DFT results

compound & symmetry & system & functional & remark & result \\
\hline
gas-phase release of a singly charged oxygen cation from WO$_{2}$⁺ to form WO & - & - & ωB97M-V//ωB97X-D3(BJ) & not checked against measurements; a ground state's spin is unsure & ΔE$_{diss}$(0 K) 11.52 eV \\
CH$_{3}$CH$_{2}$CHCH$_{2}$(a) → CH$_{3}$CHCHCH$_{2}$(a) + H(a) on the Ru(10$\bar{1}$1) facet & - & - & rev-vdW-DF2 & not checked against measurements & ΔE of reaction with adsorbates at infinite separation -0.59 eV \\
amorphous TiO$_{2}$ surface bearing 4.1 OH groups per nm² & - & tricarbonyl(trimethylenemethane)ruthenium adsorbed on a full inhibitor layer of acetic acid (bound by AcOH + OH* → C2H3O2* + H2O; 4.1 per nm²), 1.46 nm² cell, gas at 10 Pa & transition-state theory on HSE06-D3(BJ)//r2SCAN+rVV10 & not checked against measurements; one patch of a glass that a learned potential made; with estimated vibrations & log₁₀ of the equilibrium fractional surface coverage of the undissociated molecule at 250 °C, reactions excluded -5.8 \\
reduced-density amorphous InGaZnO$_{4}$ (ρ = 5.53 g cm⁻³) & - & Zn atom (bonded to 4 O; 2.50 Å from the defect) at interstitial H (charge -1; as a hydroxyl; nearest metals Zn at 2.4 Å, Zn at 2.5 Å, Zn at 2.6 Å, In at 3.3 Å and Ga at 3.4 Å) & LAK on r2SCAN geometries & such values missed their lab check; a learned potential made the glass; it may ionize in a larger cell; metals trap two of the electrons, and in HSE06 such forms are almost never as stable as charge +1; includes a lasting rearrangement of the glass & ⁶⁷Zn quadrupole coupling constant (C_Q) 22.2 MHz \\
Y_Al in the Mo(110)/a-Al$_{2}$O$_{3}$/Mo(110) stack & - & 2.7 Å from the electrode's outer plane at interface 1, at a site bonded to 4 O, 8.9×10¹³ per cm² & LAK & one site in one model & electrons donated by the defect to the electrode (Bader) -0.35; Bader charge on Y 2.19 e \\
Si(100)-(2×1) with 0.5 ML OH and 0.5 ML H (one of each on every dimer, OH all on one side of the row) & - & band of the bend of OH bonded to Si (2 modes per cell) at the reacting site before the step O-H* + MoO2Cl2 → O-MoO2Cl* + HCl, 1.2 nm² cell & rev-vdW-DF2 & - & intensity-weighted band centre (harmonic) 874 cm^-1 \\
gaseous GeHF⁻ & - & doublet, anion of: fluorogermylene & ωB97X-D3(BJ) & - & ZPE 0.183 eV \\
initially bare Mo(110), after adsorbing 3.6 S per nm² & - & reaction S(g) → S(surface), 0.84 nm² cell & rev-vdW-DF2//r2SCAN+rVV10 & r2SCAN+rVV10 missed its lab check & integral reaction energy at this coverage, averaged from zero coverage -6.35 eV \\
gas-phase dissociative electron attachment e⁻ + Si(OH)3(OEt) → Si(OH)2(OEt)⁻ + OH & - & - & CCSD(T)//ωB97X-D3(BJ) & not checked against measurements & thermodynamic threshold (T = 0 K) 4.53 eV \\
gas-phase conversion of HfCl$_{4}$ to Hf(SiH$_{3}$)Cl$_{3}$ via silylation by SiH$_{4}$ with release of HCl & - & - & PBE0-D3(BJ)//ωB97X-D3(BJ) & not checked against measurements; the saddle lies below the separated products & H(TS) − H(separated reactants) at 298 K on the singlet (S = 0) surface 179.0 kJ mol⁻¹ \\
w-GaN:B with B at 8.33% of cation sites & - & (0001) film at +1% biaxial strain, one quasi-random Ga44B4N48 cell & GGA-PBEsol & the same calculation in HSE06 missed its lab check & calculated bandgap energy (counting any defect levels) 2.03 eV \\
transition state for gas-phase ligand exchange between HfF$_{4}$ and Al(C$_{2}$H$_{5}$)$_{3}$ to give Hf(C$_{2}$H$_{5}$)F$_{3}$ and Al(C$_{2}$H$_{5}$)$_{2}$F & - & singlet path, step 2 of 2 & ωB97X-D3(BJ) & - & Hf–F separation for the bond that undergoes scission in the reaction 2.27 Å; bond order (Mayer) of the Hf–F bond broken on going from reactants to products 0.26; Al–C separation for the bond that undergoes scission in the reaction 3.57 Å; bond order (Mayer) of the Al–C bond broken on going from reactants to products 0.00; r_Hf–C (bond formed during the reaction) 2.24 Å; Mayer bond order of the Hf–C bond formed in the reaction 0.96 \\
gaseous Zn(NSi2H6) & - & name: (disilylamido)zinc & ωB97M-V//ωB97X-D3(BJ) & not checked against measurements & adiabatic IP 8.15 eV \\
3C-SiC & F-43m & Ca on Si's site, charge +1, 3 unpaired electrons & r²SCAN & - & on-site force constant of Ca along the softest direction 11.6 eV/Å²; middle eigenvalue of the on-site force-constant matrix of Ca 11.6 eV/Å²; on-site force constant of Ca along the stiffest direction 11.7 eV/Å² \\
α-quartz SiO$_{2}$ & P3$_{2}$21 & complex formed by F at the O position and Zr at the Si position, charge -1, atom: O with 1 Si at 1.60 Å and 1 Zr at 1.96 Å, 2.0 Å from the defect & HSE06 ΔSCF on r2SCAN geometries & such values missed their lab check & O 1s core-electron binding energy shift (ΔCEBE) relative to the pristine lattice -2.17 eV \\
SiHCl$_{3}$ on TiN(111) terminated by a complete O layer in the following N positions, with H on one third of the O & - & coverage 1.08 per nm², intact & r2SCAN+rVV10 & not checked against measurements; an idealized termination & adsorption energy, negative when adsorption is favourable -0.51 eV \\
amorphous Si$_{36}$F$_{8}$O$_{68}$ representing fluorosilicate glass (SiOF) with 7 at.% F & - & reaction Si-F + HBr → Si-Br + HF of one molecule with one Si-F bond, at one 1.58 Å bond picked for a low transition state, with the attacked Si bonded to 1 F and 3 O, and the leaving F to 1 Si, in the product & r2SCAN+rVV10 & the glass is a bond-switching model & Si–Br_mol distance at the attacked Si 2.18 Å \\
one Cl2 molecule on free-standing monolayer h-BN with a four-atom hole (one N and its three neighbours) whose 6 rim atoms are replaced by O & - & in its well within the opening & r2SCAN+rVV10 & - & distance d$_{CM}$ along the surface normal from the sheet's mid-plane to the centre of mass 0.01 Å; centre-of-mass distance from the centre of the defect measured parallel to the sheet 0.02 Å; acute angle between the molecule's axis and the sheet's normal 10 degrees; Bader charge of the molecule 0.01 e; min. r(Cl_mol···O_sheet) 2.77 Å; Cl-Cl bond length in the molecule 1.986 Å \\
a Si dangling bond (backed by three O) near the interface of SiO2 on the polar faces of 4H-SiC & - & 4.6 Å into the amorphous SiO2 from interface 1, the Si face, (0001), of 4H-SiC against SiO2, total charge 0, reaction: Si• + HF → Si-F + H & r2SCAN+rVV10 & one path at one site in one model; the released atom ends up bonded, not free; an end point may not be fully relaxed; not checked against measurements & ΔE$_{FS}$ vs. DB⁰ + HF(g) -3.66 eV; reaction energy for infinitely separated reactants and products -1.11 eV \\
short-circuited NbN(111)/GaN(0001)/NbN(111) capacitor with a wurtzite film and N-terminated electrodes & - & 8 cation planes thick, rock-salt NbN strained to fit the film, abrupt single-domain model, planes counted from the interface that the polarization points away from & r2SCAN+rVV10 & not checked against measurements & out-of-plane component of the cation–anion relative polar displacement for cation layer 1 0.64 Å; out-of-plane component of the cation–anion relative polar displacement for cation layer 2 0.63 Å; out-of-plane component of the cation–anion relative polar displacement for cation layer 3 0.63 Å; out-of-plane component of the cation–anion relative polar displacement for cation layer 4 0.63 Å; out-of-plane component of the cation–anion relative polar displacement for cation layer 5 0.63 Å; out-of-plane component of the cation–anion relative polar displacement for cation layer 6 0.63 Å \\
the gas-phase dissociation AlEt2Cl → AlEtCl + C2H5 & - & - & B2GP-PLYP-D3(BJ)//ωB97X-D3(BJ) & not checked against measurements & bond dissociation energy (BDE) at 0 K 3.19 eV \\
H atom transfer from adsorbed CHNH$_{2}$ to the Al-terminated RuAl(100) surface, leaving CHNH* & - & - & optB88-vdW//rev-vdW-DF2 & not checked against measurements & ΔE of reaction with adsorbates at infinite separation -0.70 eV \\
amorphous Si$_{3}$N$_{4}$ with surface densities of 4.3 NH$_{2}$ and 4.3 NH per nm² & - & reaction OctSH → C8H17S* + H* (by S-H scission, opening one of the surface's Si-N bonds; OctSH = 1-octanethiol), 2.33 nm² cell, gas at 10 Pa & transition-state theory on r2SCAN+rVV10 & this method missed its lab check on sticking probabilities; its edge-sharing tetrahedra may be unusually reactive; one patch of a glass that a learned potential made; the product can fall back, so it assumes a further step that takes 1 s; the slab has a lower form; with estimated vibrations & log10 of the site-normalised net rate (s⁻¹) at 150 °C, parallel reactions not considered -9.6; log10 of the site-normalised net rate (s⁻¹) at 250 °C, parallel reactions not considered -10.9; log10 of the site-normalised net rate (s⁻¹) at 350 °C, parallel reactions not considered -11.8; log10 of the site-normalised net rate (s⁻¹) at 450 °C, parallel reactions not considered -12.5 \\
w-Al$_{0.67}$Sc$_{0.33}$N:B with B at 8.33% of cation sites & - & (0001) film at -1% biaxial strain, one quasi-random Al28Sc16B4N48 cell & r2SCAN+rVV10 & not checked against measurements & static dielectric tensor component ε$_{11}$ = ε$_{22}$ at constant strain (3 ∥ c) 10.03; clamped static relative permittivity along the c axis 15.90 \\